First-principles data

compound; symmetry; theory; polycrystalline shear wave velocity [km s⁻¹]; Debye temperature from elastic constants [K]
CaMgSe2; P4/mmm; DFT (PBEsol); 3.046; 353.2
Ge2O6Ti; C2; DFT-LDA; 2.019; 277.4